DFT results

[scalar-relativistic LDA] pair of neutral P and Ta atoms in vacuum, energies in the center-of-mass system, collision at zero impact parameter, lowest state found (remark: not checked against measurements; lacks spin-orbit coupling, which matters here): distance of closest approach (at 1 eV) = 1.634 Å, distance of closest approach (at 3 eV) = 1.589 Å, distance of closest approach (at 10 eV) = 1.476 Å, distance of closest approach (at 30 eV) = 1.288 Å, distance of closest approach (at 100 eV) = 1.033 Å
[DFT-r2SCAN] a-In–Ga–Zn–O with cation ratio In:Ga:Zn = 2:1:3, Zn atom (with a share of the trapped electrons; neighbours O at 2.04, 2.04 and 2.07 Å; nearest metal Zn at 2.43 Å; 3.61 Å from the defect) at interstitial H (charge -1; as a hydroxyl; nearest metals Zn at 2.3 Å, Zn at 2.4 Å, Zn at 2.5 Å, In at 2.5 Å and Zn at 2.7 Å) (remark: a learned potential made the glass; it may ionize in a larger cell; metals trap two of the electrons, and in HSE06 such forms are almost never as stable as charge +1; includes a lasting rearrangement of the glass): gain of s electrons in the atom's sphere (relative to the same atom without the defect) = 0.08
[r2SCAN-D4/SMD//B3LYP-D4] aqueous cleavage of the B-O bond of [B(OH)3-OSiH3]⁻ (a cluster model of borosilicate glass) by acid hydrolysis with H3O⁺, dissociative reaction path, 1 M etchant, 3 added explicit waters (remark: this method missed its lab check): Gibbs energy of the reactant complex relative to the separated reactants (25 °C) = -25.9 kJ/mol, Gibbs energy of the first transition state relative to the separated reactants (B-O breaks, 25 °C) = -1.5 kJ/mol, Gibbs energy of the intermediate relative to the separated reactants (with the bond broken and nothing in its place, 25 °C) = -40.9 kJ/mol, Gibbs energy of the second transition state relative to the separated reactants (B-O forms, 25 °C) = -6.1 kJ/mol, Gibbs energy of the product complex relative to the separated reactants (25 °C) = -12.4 kJ/mol
[CCSD(T)//ωB97X-D3(BJ)] gaseous ReS, name: rhenium monosulfide (remark: not checked against measurements; includes a large, rough spin-orbit shift): anion vertical detachment energy = 2.16 eV
[transition-state theory on ωB97M-V//PBE0-D3(BJ)] gas-phase reaction W(NEt2)6 → W(NHEt)(NEt2)5 + C2H4 (remark: not checked against measurements): log10 of the high-pressure rate constant in s⁻¹ (200 °C) = -17.1, log10 of the high-pressure rate constant in s⁻¹ (300 °C) = -11.7, log10 of the high-pressure rate constant in s⁻¹ (400 °C) = -7.8
[rev-vdW-DF2] O* adlayer on NiSi(010) (Ni/Si termination, b < a < c), A = 1.16 nm² (remark: the surface itself rearranges): work function (12.1 per nm²) = 6.32 eV, mean Bader charge per adsorbate (12.1 per nm²) = -1.48 e, work function (13.9 per nm²) = 6.48 eV, mean Bader charge per adsorbate (13.9 per nm²) = -1.46 e
[ωB97M-V with measured sublimation enthalpies and rev-vdW-DF2's formation energy of the solid] reaction Co(CO)3(NO)(g) + 9/2 SiH2I2(g) → CoSi2(s) + 5/2 SiI2(g) + 3 CO(g) + NH3(g) + H2O(g) + 4 HI(g) (remark: this method missed its lab check): reaction enthalpy at 298 K = 0.87 eV
[r2SCAN+rVV10//rev-vdW-DF2] reaction C2* → 2 C* on N-terminated ε-TaN(10-11) (remark: not checked against measurements): reaction energy (each species adsorbed separately) = 1.16 eV
[HSE06 ΔSCF on r2SCAN geometries] amorphous indium zinc oxide with an atomic In:Zn ratio of 1:1, O atom (of a hydroxyl; neighbours In at 2.15 Å (which has 6 O), In at 2.23 Å (5 O), In at 2.43 Å (5 O); H at 0.976 Å; 0.98 Å from the defect) at interstitial H (charge -1; as a hydroxyl; nearest metals In at 2.6 Å, In at 2.6 Å, Zn at 2.7 Å, In at 2.7 Å and Zn at 2.7 Å) (remark: a learned potential made the glass; the structure isn't a minimum in HSE06; it may ionize in a larger cell; metals trap two of the electrons, and in HSE06 such forms are almost never as stable as charge +1; includes a lasting rearrangement of the glass; without the cell's charged background, about 0.2 eV higher per unit of positive charge): core-level O 1s binding-energy shift (relative to its element's mean in the defect-free film) = 1.74 eV
[RPBE on r2SCAN+rVV10 geometries] one Mo atom on free-standing monolayer 1T-HfS2 with one S vacancy in the upper face (remark: not checked against measurements; assumes that the spin changes freely): barrier to pass through the sheet from where it lands (from above) = 2.28 eV, barrier to pass through the sheet from where it lands (from below) = 2.50 eV
[DFT-r2SCAN] a-In–Ga–Zn–O with cation ratio In:Ga:Zn = 3:1:2, In atom (with a share of the trapped electrons; neighbours O at 2.17, 2.19 and 2.24 Å; nearest metal Zn at 3.09 Å; 2.58 Å from the defect) at interstitial H (charge -1; as a hydroxyl; nearest metals Ga at 2.4 Å, In at 2.6 Å, In at 2.7 Å, Zn at 3.3 Å and In at 3.6 Å) (remark: a learned potential made the glass; it may ionize in a larger cell; metals trap two of the electrons, and in HSE06 such forms are almost never as stable as charge +1): gain of s electrons in the atom's sphere (relative to the same atom without the defect) = 0.27
[ωB97M-V//PBE0-D3(BJ)] gas-phase reaction Ir(allyl)(CO)3 → Ir(CO)3 + allyl (remark: not checked against measurements): bond dissociation enthalpy at 298 K = 273.9 kJ/mol, Gibbs energy of reaction at 298 K and 1 bar = 216 kJ/mol, Gibbs energy of reaction at 500 K and 1 bar = 175 kJ/mol, Gibbs energy of reaction at 700 K and 1 bar = 134 kJ/mol
[r2SCAN-D4/SMD//B3LYP-D4] the aqueous cleavage of the Si-O bond of Si(OH)2F-OSi(OH)3 (a cluster model of SiO2) by NH2OH (by its O), 3 further explicit waters, etchant at 1 mol/L, an alternative to the lowest path found, associative path (remark: this method missed its lab check): Gibbs energy barrier at 25 °C (largest rise from the reactants or any minimum reached first) = 69.0 kJ/mol
[TASK] Se vacancy near the interface of amorphous HfO2 on monolayer WSe2, monolayer WSe₂ side of interface 1, 1.6 Å in, site with 3 W neighbours (remark: one site in one model; the same calculation in HSE06 missed its lab check): effective correlation energy U (charge -1) = 0.55 eV
[r2SCAN+rVV10] Nb,N-codoped polar orthorhombic ZrO₂ (Pca2₁) with Nb on 6.25% of cation sites and N on 3.12% of anion sites, no applied stress, one SQS realization with cell contents Zr₃₀Nb₂O₆₂N₂ (remark: not checked against measurements): mean optical permittivity = 5.26
[PBE0-D3(BJ)] gaseous SnCl3(SMe): shortest Sn-Cl distance (centre to ligand) = 2.298 Å, longest Sn-Cl distance (centre to ligand) = 2.311 Å, Sn-S distance (centre to ligand) = 2.358 Å, intrinsic atomic orbital charge on the central Sn = 1.20 e, Bader charge on the central Sn = 1.93 e
[r2SCAN+rVV10] rock salt Ga0.75Sc0.25N with In on 2.08% of the cation sites, stress-free, one quasi-random Ga35Sc12InN48 cell: mean Bader charge of Ga = 1.72 e, mean Bader charge of Sc = 1.92 e, mean Bader charge of In = 1.69 e, mean Bader charge of N = -1.77 e
[CCSD(T)//ωB97X-D3(BJ)] the gas-phase dissociative electron attachment e⁻ + WHCl4 → WHCl3 + Cl⁻ (remark: not checked against measurements): thermochemical threshold energy at 0 K = -0.67 eV
[rev-vdW-DF2] a-SiO₂ with 4.1 surface OH sites per nm², band of the symmetric Si-C stretch of CH3 bonded to Si (mixed with the motion of the slab's own bonds; one mode per cell) at the reacting site after the step O-H* + SiMe3(NMe2) → O-SiMe2(NMe2)* + CH4, simulation cell of 1.5 nm² (remark: such values missed their lab check in r2SCAN+rVV10; one small patch, and a learned potential made the glass; the product may have lower forms; less sure, as it couples to atoms that were held): harmonic wavenumber = 705 cm-1
[HISS + transition-state theory with a kT/h prefactor] an N vacancy near the interface of Si3N4 on the polar faces of GaN, 5.3 Å into the amorphous Si3N4 from interface 2, the N face, (000-1), of GaN against Si3N4, total charge +2, reaction: H in the N vacancy → the vacancy + H on a nearby anion (remark: one path at one site in one model; a route with other bond changes is lower; not checked against measurements): log10 of the zero-point-corrected forward rate per second (at 125 °C) = -19.5, log10 of the zero-point-corrected forward rate per second (at 400 °C) = -6.0, log10 of the zero-point-corrected reverse rate per second (at 125 °C) = -12.6, log10 of the zero-point-corrected reverse rate per second (at 400 °C) = -1.9
[ωB97M-V//ωB97X-D3(BJ)] gaseous GeHFCl2, name: dichlorofluorogermane: vertical ionization energy = 12.14 eV
[PBEsol on rescaled r2SCAN geometries] niobium disilicide (P6₂22), suspended (0001)-oriented film, 0.22 nm in thickness,, thickness of 1 atomic plane (remark: not checked against measurements): excess energy over the bulk crystal (0 K) = 2.090 eV/atom, excess energy per nominal surface area (0 K) = 2.53 J/m²
[TASK] Zn vacancy containing extra H near the interface of amorphous Al₂O₃ on amorphous InGaZn₄O₇, distance from interface 1 into the amorphous InGaZn₄O₇: 2.4 Å (remark: one site in one model; one charge is only metastable; the glass itself may hold the carrier; the same calculation in HSE06 missed its lab check): transition level above valence band of amorphous InGaZn4O7 (+1/0) = -0.08 eV, transition level above valence band of amorphous InGaZn4O7 (+1/-1) = -0.05 eV, transition level above valence band of amorphous InGaZn4O7 (0/-1) = -0.03 eV
[RPBE] (111)-oriented rocksalt-TaN/fcc-Al heterointerface with Ta termination on the TaN side, stack order bottom → top, 13:16 coincidence-lattice match, strained by at most 0.4%, twist angle 14° between consecutive crystals' close-packed rows (remark: the same calculation in r2SCAN missed its lab check; an idealized interface): work of adhesion (between the lower TaN and the upper Al) = 3.02 J/m²